DFT results

Q: What does r2SCAN+rVV10 give for K3SbTe4 (I-43m)?
A: The shortest Sb–Te distance is 2.75 angstrom and the shortest K–Te distance is 3.46 angstrom.

Q: What does r2SCAN meta-GGA give for TaNb2V (P4/mmm)?
A: The ΔH_f is 0.03 eV/atom.

Task: estimate the r2SCAN meta-GGA result for Ti6V2Mo (P-1).
Answer: fractional change in magnetic moment per fractional change in volume 2.72 and bulk modulus −V(∂P/∂V) 119 GPa

Q: What does r2SCAN+rVV10 give for NbPtSe4 (Cm)?
A: The average Bader charge of Pt is 0.02 e, the average Bader charge of Nb is 1.66 e and the average Bader charge of Se is -0.42 e.

Q: What does r2SCAN+U give for RbSrPuBr6 (P-31c)?
A: The total magnetic moment per atom is 0.56 μ_B/atom.

Q: What does r2SCAN+rVV10 give for C2H5F6N2Sb (P21/c)?
A: The zz component of the Sb electric-field-gradient tensor in its principal axis system is -0.88 ×10²¹ V/m², the EFG asymmetry parameter η at the Sb site is 0.83, the magnitude of C_Q(Sb) is 11.6 MHz and the highest Sb NQR frequency is 3.15 MHz.

Q: What does r2SCAN+rVV10 give for RbNaInI6 (P1)?
A: The In 5s partial density of states at the Fermi level per eV per In atom is 0.001, the In 5p partial density of states at the Fermi level per eV per In atom is 0.00 and the I 5p partial density of states at the Fermi level per eV per I atom is 0.081.

Task: estimate the r2SCAN meta-GGA result for Zr4ZnAlC2 (P-6m2).
Answer: atomic volume 17.2 Å^3/atom